Calculated properties

We ran HSE06-D3(BJ)//r2SCAN+rVV10 on the reaction Sn(C2H5)* + F* + Zn(C2H5)2(g) → Sn(C2H5)2* + ZnF(C2H5)(g) at a top Sn atom (originally bonded to 6 F) on SnF4(001) surface (simulation cell with a 1.65 nm² cross-section parallel to the surface) (remark: not checked against measurements; a state may be metastable) and found that its energy of reaction for ligand uptake is 0.56 eV. When the reaction Cu* + Cl* + C2H6(g) → Cu(C2H5)* + HCl(g) at a top Cu atom (originally bonded to 3 Cl) on CuCl(110) surface (simulation cell with a 1.60 nm² cross-section parallel to the surface) is calculated with r2SCAN+rVV10 (remark: not checked against measurements; the whole slab distorted, so it may not be the real surface), the energy of reaction for ligand uptake is 1.80 eV. We ran HSE06-D3(BJ)//r2SCAN+rVV10 on the reaction In* + en(g) → In(en)* (en = ethylenediamine) at a top In atom (originally bonded to 3 O and 3 F) on fluorinated bixbyite In2O3(111) with 3.4 F/nm² (simulation cell with a 1.78 nm² cross-section parallel to the surface) (remark: not checked against measurements) and found that its energy of reaction for ligand uptake is -1.61 eV. We ran ωB97M-V//r2SCAN+rVV10 on the reaction Zr(acnac)2* + F* + Hacnac(g) → Zr(acnac)3* + HF(g) (acnac = 4-iminopent-2-en-2-olate) at a top Zr atom (originally bonded to 6 F) on β-phase ZrF4(100) (simulation cell with a 1.54 nm² cross-section parallel to the surface) (remark: not checked against measurements; a state may be metastable; crowded by its periodic images) and found that its energy of reaction for ligand uptake is 1.01 eV. We ran ωB97M-V//r2SCAN+rVV10 on the reaction Mg(OCH3)* + F* + Si(CH3)3(OCH3)(g) → Mg(OCH3)2* + SiF(CH3)3(g) at a top Mg atom (originally bonded to 5 F) on MgF2(110) surface (simulation cell with a 1.58 nm² cross-section parallel to the surface) (remark: not checked against measurements; a state may be metastable) and found that its energy of reaction for ligand uptake is 0.14 eV. We ran RPBE//r2SCAN+rVV10 on the reaction Hf* + F* + C2H6(g) → Hf(C2H5)* + HF(g) at a top Hf atom (originally bonded to 6 F) on HfF4(-111) surface (simulation cell with a 1.78 nm² cross-section parallel to the surface) (remark: not checked against measurements) and found that its energy of reaction for ligand uptake is 2.76 eV. We ran rev-vdW-DF2//r2SCAN+rVV10 on the reaction Zr* + DME(g) → Zr(DME)* (DME = 1,2-dimethoxyethane) at the added Zr atom (originally bonded to 6 F) on β-ZrF4(100) with one added ZrF4 unit (1.54 nm² cell) (remark: not checked against measurements) and found that its energy of reaction for ligand uptake is -1.93 eV. When the reaction Hf* + F* + Si(CH3)3(OCH3)(g) → Hf(OCH3)* + SiF(CH3)3(g) at a top Hf atom (originally bonded to 6 F; already out on the surface, 6.3 Å from its lattice site) on fluorinated m-HfO2(-111) with 18.3 F/nm² (with surface reconstruction, 1.31 nm² surface cell) is calculated with RPBE//r2SCAN+rVV10 (remark: not checked against measurements; includes a rearrangement of the surface; the surface has many rebuilt forms, and lower ones may exist; the surface is metastable, as it has a lower form), the energy of reaction for ligand uptake is 0.82 eV. When the reaction Al* + F* + Hacnac(g) → Al(acnac)* + HF(g) (acnac = 4-iminopent-2-en-2-olate) at a top Al atom (originally bonded to 3 F and 3 O) on fluorinated alpha-Al2O3(0001), 10.2 F/nm² (with surface reconstruction, 1.37 nm² surface cell) is calculated with rev-vdW-DF2//r2SCAN+rVV10 (remark: not checked against measurements; the surface has many rebuilt forms, and lower ones may exist), the energy of reaction for ligand uptake is -1.71 eV. We ran rev-vdW-DF2//r2SCAN+rVV10 on the reaction Ga* + en(g) → Ga(en)* (en = ethylenediamine) at a top Ga atom (originally bonded to 3 F and 2 O) on fluorinated beta-Ga2O3(010), 11.6 F/nm² (simulation cell with a 1.37 nm² cross-section parallel to the surface) (remark: not checked against measurements; the surface is metastable, as it has a lower form) and found that its energy of reaction for ligand uptake is -3.06 eV. When the reaction Al(acac)2* + F* + Hacac(g) → Al(acac)3* + HF(g) at a top Al atom (originally bonded to 6 F) on six-coordinate site of α-AlF3(01-12) (simulation cell with a 1.92 nm² cross-section parallel to the surface) is calculated with HSE06-D3(BJ)//r2SCAN+rVV10 (remark: not checked against measurements; a state may be metastable; crowded by its periodic images), the energy of reaction for ligand uptake is 0.68 eV. We ran HSE06-D3(BJ)//r2SCAN+rVV10 on the reaction In* + PEt3(g) → In(PEt3)* at a top In atom (originally bonded to 6 F) on InF3(01-12) surface (simulation cell with a 1.17 nm² cross-section parallel to the surface) (remark: not checked against measurements) and found that its energy of reaction for ligand uptake is -1.72 eV. When the reaction Sc(CF3COO)* + F* + CF3COOH(g) → Sc(CF3COO)2* + HF(g) at a top Sc atom (originally bonded to 5 F) on ScF3(100) surface at its five-coordinated site (simulation cell with a 1.62 nm² cross-section parallel to the surface) is calculated with HSE06-D3(BJ)//r2SCAN+rVV10 (remark: not checked against measurements; a state may be metastable; includes a rearrangement of the surface), the energy of reaction for ligand uptake is -0.04 eV. We ran RPBE//r2SCAN+rVV10 on the reaction La(PEt3)* + PEt3(g) → La(PEt3)2* at a top La atom (originally bonded to 8 Cl) on LaCl3(10-10) (1.96 nm² cell) (remark: not checked against measurements; a state may be metastable) and found that its energy of reaction for ligand uptake is 0.98 eV. We ran RPBE//r2SCAN+rVV10 on the reaction Cd(OCH3)* + F* + CH3OH(g) → Cd(OCH3)2* + HF(g) at a top Cd atom (originally bonded to 7 F) on CdF2(111) surface (simulation cell with a 1.50 nm² cross-section parallel to the surface) (remark: not checked against measurements; a state may be metastable) and found that its energy of reaction for ligand uptake is 0.49 eV. When the reaction Ga(HCOO)2* + F* + HCOOH(g) → Ga(HCOO)3* + HF(g) at a top Ga atom (originally bonded to 6 F) on GaF3(01-12) at its sixfold site (2.01 nm² cell) is calculated with rev-vdW-DF2//r2SCAN+rVV10 (remark: not checked against measurements; a state may be metastable), the energy of reaction for ligand uptake is 0.09 eV.